First-principles data

1. YbIn2O4 [C2/m]: r2SCAN meta-GGA mean distance from the In site to its 5 nearest neighbours 2.145 Å